Simulation summary

CaRu2Ge2 in I4/mmm, r2SCAN lattice parameters and atomic positions | LAK + Boltzmann transport with a constant mean free path (remark: the same calculation in r2SCAN missed its lab check; so anisotropic that a polycrystal's value can lie far from the mean) | Hall carrier concentration n_H at 295 K (from the magnitude of the mean R_H) 0.749 ×10²² cm⁻³ | μ_H/λ at 295 K (mean free path λ in nm) 3.49 cm2/V·s
amorphous InGaZnO4 cooled from the melt at 3 K/ps, O atom (bonded to 1 In, 1 Ga and 1 Zn; 3.19 Å from the defect) at an O vacancy holding one H (charge -1; as H on metal; the missing O was bonded to 3 In; nearest metals In at 1.9 Å, In at 1.9 Å, In at 2.0 Å, Zn at 2.9 Å and Ga at 3.5 Å) | r2SCAN (remark: such values missed their lab check; a learned potential made the glass; metals trap two of the electrons, and in HSE06 such forms are almost never as stable as charge +1; includes a lasting rearrangement of the glass) | nuclear quadrupole coupling constant C_Q of ¹⁷O 4.59 MHz | asymmetry η_Q of the quadrupole coupling tensor 0.28
isolated slab with 6 metal-atom layers built from bulk ferroelectric Pca21 HfO2 in the (001) orientation, polar axis c, 1×2 cell, with 2 × (OH⁻ added on the positive face and H⁺ added on the negative face), doped with 1 La for Hf and 1 F for O per 52 Å² cell, dopants in the outermost cation layer at the polarization's negative face | one-shot HSE06 on r2SCAN+rVV10 orbitals and geometries (remark: not checked against measurements; sensitive to the arrangement of H; the k-mesh can miss a band edge) | ionization energy (IE) of the surface toward which the polarization points 7.65 eV | ionization potential of the negatively polarized surface 6.34 eV | EA (positive polar face) 2.30 eV | P− surface electron affinity 0.99 eV | theoretical bandgap (counting any surface states) 5.3 eV
hexagonal La2O3 in P-3m1, interstitial Ta | r2SCAN (remark: this charge state isn't settled) | nearest-neighbor Ta-O distance (charge state +2) 2.22 angstrom
gas-phase reaction Si(NMe2)3(StBu) → Si(NMe2)3 + StBu | a collision-limit estimate on r2SCAN-D4//PBE0-D3(BJ) (remark: not checked against measurements) | log10 of the upper-bound first-order rate constant (s⁻¹) in the high-pressure limit at 200 °C -17.7 | log10 of the upper-bound first-order rate constant (s⁻¹) in the high-pressure limit at 300 °C -11.0 | log10 of the upper-bound first-order rate constant (s⁻¹) in the high-pressure limit at 400 °C -6.2
pristine W(110), reaction [C3H8N]* + HfCp(NMe2)3 → NMe2* + [C3H8N]Hf(C5H5)(NMe2)2* (HfCp(NMe2)3 = (cyclopentadienyl)tris(dimethylamido)hafnium) at a full inhibitor layer of trimethylamine (bound by NMe3 → C3H8N* + ½ H2; 3.4 per nm²), supercell area 1.48 nm², p_gas = 10 Pa | transition-state theory on r2SCAN+rVV10 (remark: not checked against measurements; from a constrained structure, not a true saddle; the final products' energy is unknown; with estimated vibrations) | log₁₀ of the net reaction rate per surface site (s⁻¹) at 150 °C, side reactions ignored -36.5 | log₁₀ of the net reaction rate per surface site (s⁻¹) at 250 °C, side reactions ignored -30.9 | log₁₀ of the net reaction rate per surface site (s⁻¹) at 350 °C, side reactions ignored -27.0
amorphous In-Ga-Zn oxide (In:Ga:Zn = 4:2:3), Ga atom (bonded to 4 O; 2.49 Å from the defect) at interstitial H (charge -1; as H on metal; nearest metals Zn at 1.6 Å, Zn at 2.0 Å, Ga at 2.5 Å, In at 3.2 Å and In at 3.2 Å) | LAK on r2SCAN geometries (remark: such values missed their lab check; a learned potential made the glass; usually not the lowest form at this charge) | ⁷¹Ga quadrupole coupling C_Q (eQV_zz/h) -17.8 MHz
monoclinic HfO2(-111) hydroxylated to 2.3 bridged and 2.3 terminal OH groups/nm², I atom (in HHfI2O; bonded to Hf) of the adsorbed product of the step O-HfI3* + H2O → O-HfI2(OH)* + HI (earlier: HfI4 binds at O-H and loses I as HI), at a coverage of 0.76/nm² | r2SCAN on r2SCAN+rVV10 geometries (remark: the product may have lower forms) | ground-state Bader charge of I -0.59 e | net Bader charge of the core-ionized iodine atom, core-hole charge included 0.13 e | gain in QTAIM electron population of the adsorbate due to the core hole (exaggerates the charge transfer) 0.23
porous low-k organosilicate glass (SiCOH) with two methyl groups per three Si atoms (simulated as Si27C18O45H54), reaction Si-O + H2 → Si-H + H-O of one molecule with one Si-O bond, at one 1.64 Å bond selected for low transition-state and product energies, attacked Si coordinated by 3 O and 1 C, leaving O by 2 Si, Si–O–Si angle 128° | PBE0-D3(BJ) on r2SCAN+rVV10 geometries (remark: the same calculation in r2SCAN+rVV10 missed its lab check on reaction energies; the glass is a bond-switching model) | energy of reaction from the separated gas molecule and glass, negative when energetically favored 0.87 eV
H⁻ production by DEA to gas-phase SiH2(NiPr2) with SiH(NiPr2) as the neutral fragment | CCSD(T)//ωB97X-D3(BJ) (remark: not checked against measurements) | thermodynamic threshold energy at 0 K 1.37 eV
initially bare Cu(110), after adsorbing 11.2 I per nm², reaction 1/2 I2(g) → I(surface), 0.72 nm² cell | rev-vdW-DF2//r2SCAN+rVV10 (remark: r2SCAN+rVV10 missed its lab check; a rebuilt layer, which a real surface needn't reach) | coverage-averaged reaction energy, 0 → this coverage -1.19 eV | average reaction energy from 8.4 per nm² to this coverage -0.42 eV
the reaction cyclo[CH2CHCHCHCHCH]* → C6H6* + H* on Mo/N-terminated β-Mo2N(001) | optB88-vdW//rev-vdW-DF2 (remark: the same calculation in rev-vdW-DF2 missed its lab check) | forward barrier E_a,fwd, referenced to the adsorbed reactant 0.27 eV
amorphous oxide with a metal composition of In:Ga:Zn = 1:3:6, O atom (bonded to 1 Ga and 3 Zn; 3.76 Å from the defect) at interstitial H (charge +1; as a hydroxyl; nearest metals Ga at 2.4 Å, In at 2.6 Å, In at 2.6 Å, Zn at 2.7 Å and Zn at 2.9 Å) | HSE06 on r2SCAN geometries (remark: such values missed their lab check; a learned potential made the glass) | nuclear quadrupole coupling constant C_Q of ¹⁷O -2.27 MHz
Co native oxide surface model: wurtzite CoO(0001), 5.7 OH/nm², all bridging, reaction OH* + Hacac → acac* + H2O (Hacac = acetylacetone (enol)), supercell area 1.40 nm², p_gas = 10 Pa | transition-state theory on optB88-vdW//r2SCAN+rVV10 (remark: not checked against measurements; this method nearly closes the oxide's gap) | activation energy from the local Arrhenius slope for gaseous product desorption at 250 °C 0.57 eV | log10 k_des (k_des in s⁻¹) for the gaseous product at 250 °C 10.6
reaction CH3C(CH2)C(CH2)(CH3)O* → dmbd* + O* on Ru(0001), dmbd: 2,3-dimethylbutadiene | harmonic transition-state theory on RPBE//rev-vdW-DF2 | lg(k_fwd/s⁻¹) at 200 °C 7.9 | lg(k_fwd/s⁻¹) at 300 °C 8.8 | lg(k_fwd/s⁻¹) at 400 °C 9.5 | 300 °C reverse rate constant per site at unit coverages, log10(k/s⁻¹) -2.0
the aqueous cleavage of the Si-Si bond of SiHF2-SiH3 (a cluster model of silicon) by water, 3 further explicit waters, in pure water, associative path | ωB97M-V/SMD//B3LYP-D4 (remark: this method missed its lab check; the change with temperature is unreliable) | ΔG‡(80 °C, largest rise from reactants or any earlier minimum) 92.9 kJ mol⁻¹ | log10 of the pseudo-first-order Eyring rate constant per bond in s⁻¹ at 80 °C in pure water -0.9 | ΔG‡(160 °C, largest rise from reactants or any earlier minimum) 106.0 kJ mol⁻¹ | log10 of the pseudo-first-order Eyring rate constant per bond in s⁻¹ at 160 °C in pure water 0.2
Al2La in Fd-3m, jump of one host La atom into a neighboring La vacancy, 3.52 Å jump with fractional vector 0.25, 0.25, 0.25 | RPBE (remark: not checked against measurements) | migration energy E_m 0.55 eV
cubic NaCl-structured Al0.67Sc0.33N with anion-site O (12.5% of anion sites) compensated by cation-site vacancies (4.17% of cation sites), fully relaxed Al30Sc16N42O6 supercell, one special quasi-random structure | PBEsol (remark: the same calculation in r2SCAN+rVV10 missed its lab check) | energy referenced to the wurtzite polymorph 21.2 meV per formula unit
tetragonal (P42/nmc) ZrO2:Ba with Ba at a cation-site fraction of 3.12% and compensating V_O at an O-site fraction of 1.56%, epitaxially strained to the (001) plane of the polar phase at -1% biaxial strain, in its own lowest-energy orientation, single Zr31BaO63 SQS | HSE06 on r2SCAN+rVV10 geometries (remark: not checked against measurements) | highest occupied energy level vs. that of the ferroelectric Pca2_1 film, aligned on the anions -0.05 eV | CBO with respect to the polar Pca21 film, aligned at the anions 0.18 eV
one Zn atom on free-standing monolayer 1T-ZrS2 with one S vacancy in the upper face, where it lands from above | r2SCAN+rVV10 (remark: this method missed its lab check) | z (mid-plane of the sheet = 0) 1.79 angstrom
DB_Si (Ge2O back-bond configuration) near the Si0.75Ge0.25(001)/SiO2/HfO2 interface (Si0.75Ge0.25 at the in-plane lattice constant of Si), 0.4 Å into the Si0.75Ge0.25 from interface 4, the lower (001) face of Si0.75Ge0.25 against SiO2, total charge +1, reaction: Si-H + H on an anion → bare Si + H2 | r2SCAN + harmonic transition-state theory (remark: one path at one site in one model; the reactants have a lower arrangement; only H's modes are counted; no tunnelling; the same calculation in HSE06 missed its lab check) | ratio of forward rate constants for H and D, k_f(H)/k_f(D), at 125 °C 6.0 | ratio of forward rate constants for H and D, k_f(H)/k_f(D), at 400 °C 3.0
Si30B8O72 glass (a borosilicate with cation ratio B:Si = 4:15), reaction B-O + NH3 → B-NH2 + H-O of one molecule with one B-O bond, after reaction at one typical site with bond length 1.36 Å, attacked B bound to 3 O, leaving O bound to 1 B and 1 Si with a bond angle of 125° | r2SCAN+rVV10 (remark: the glass is a bond-switching model) | r(B_attacked–O_leaving) 2.51 angstrom | distance from the molecule-derived N to the attacked B site 1.40 angstrom | distance between the N of the molecule and the transferred H 3.58 angstrom | d(O_leaving–H_transferred) 0.96 angstrom
Si2N2O in Cmc21, N–H complex (N_O–H_i), charge -1, spin 1/2, about Cs symmetry, nucleus: O with 2 Si at 1.62 to 1.63 Å, 3.81 Å from the atom with the most spin, mean of 2 alike | HSE06 (remark: this charge is never the stable one) | p-projected spin magnetization within the atom's PAW sphere 0.001 electrons
Cl2 adsorbate on a bare β-Ga2O3(010) slab, coverage 0.73 per nm², reacted: split into Cl (on O) and Cl (on Ga), 1 Cl-Cl bond opened | HSE06-D3//r2SCAN+rVV10 (remark: not checked against measurements; the surface is metastable, as it has a lower form; other products may be lower) | reactive adsorption energy E_ads vs. gas-phase adsorbate (more negative = stronger binding) -1.94 eV
gas-phase oxidative addition of CH4 to Rh(acac) giving RhH(acac)(CH3), acac: acetylacetonate | r2SCAN-D4//ωB97X-D3(BJ) (remark: the same calculation in ωB97M-V missed its lab check on activation energies; a ground state's spin is unsure) | Δ‡H at 298 K (singlet PES, referenced to separated reactants) -59.7 kJ mol⁻¹
hydroxyl-covered (0001) face of alpha-Al2O3 bearing 15.3 bridged OH groups per square nanometre, Mg atom (in C5H5Mg; bonded to 5 C, and to 3 O of the surface) of the adsorbed product of the step O-H* + MgCp2 → O-Mg(C5H5)* + CpH, at a coverage of 0.73/nm² | HSE06 ΔSCF on r2SCAN+rVV10 geometries (remark: its lab check passed, but had no case like this; its calibration, in a metal, may not carry over; the product may have lower forms) | BE(Mg 2p3/2) relative to E_vac of the surface prior to adsorption (single-line experimental calibration) 53.89 eV
aqueous species Ru(C2H7O7P2)(H2O)5²⁺, octahedral, doublet, ligand bound by 1 phosphoryl O, protonated at alcohol O and phosphoryl O ×3; ligand, in any protonation state: 1-hydroxyethane-1,1-diphosphonate | ωB97M-V/SMD//B3LYP-D4 with no outer waters | ε_HOMO -10.048 eV | LUMO energy level (E_LUMO, potentially a diffuse state) -1.365 eV | solvation energy from a continuum solvent model -882.2 kJ mol⁻¹ | dipole moment μ about the centre of mass 12.51 D
RuAl2 in I4/mmm, r2SCAN lattice parameters and atomic positions | PBEsol (remark: its Fermi surface is small, so slight doping could change this greatly; it has a gap, or nearly one, in some functional, so may be no metal) | ballistic-limit conductance per cross-sectional area, current crossing the (001) plane 0.0535 ×10¹⁵ S/m² | ballistic-limit conductance per cross-sectional area, current crossing the (100) plane 0.0437 ×10¹⁵ S/m² | ballistic-limit conductance per cross-sectional area, current crossing the (110) plane 0.0433 ×10¹⁵ S/m² | ballistic-limit conductance per cross-sectional area, current crossing the (101) plane 0.0450 ×10¹⁵ S/m² | ballistic-limit conductance per cross-sectional area, current crossing the (111) plane 0.0443 ×10¹⁵ S/m²
amorphous oxide with a metal composition of In:Ga:Zn = 1:4:1, O atom (bonded to 3 Ga; 3.17 Å from the defect) at interstitial H (charge +1; as a hydroxyl; nearest metals In at 2.4 Å, Ga at 2.5 Å, Ga at 2.6 Å, Ga at 2.8 Å and Ga at 3.0 Å) | r2SCAN (remark: such values missed their lab check; a learned potential made the glass) | nuclear quadrupole coupling constant C_Q of ¹⁷O 5.88 MHz | asymmetry η_Q of the quadrupole coupling tensor 0.27
an isolated pair of neutral S and Bi atoms, lowest electronic state found, spin-unrestricted | scalar-relativistic r2SCAN | N↑ − N↓ at 0.3 Å separation 1 | N↑ − N↓ at 0.35 Å separation 1 | N↑ − N↓ at 0.4 Å separation 1 | N↑ − N↓ at 0.45 Å separation 1 | N↑ − N↓ at 0.5 Å separation 3 | N↑ − N↓ at 0.6 Å separation 3
gaseous BOF2, name: difluorooxoboron | ωB97X-D3(BJ) | d(B–O) 1.366 angstrom | center-to-ligand B-F separation 1.321 angstrom | angle between two B–F bonds 121 degrees | bond angle ∠(F–B–O) 119 degrees
β-ZrF4(100) with one added ZrF4 unit, reaction Zr(Me2amd)2* + 2 F* → ZrF2(Me2amd)2(g) (Me2amd = N,N'-dimethylacetamidinate) at the added Zr atom (originally bonded to 6 F), 1.54 nm² cell | RPBE//r2SCAN+rVV10 (remark: not checked against measurements) | ΔE_des of the etch product -0.07 eV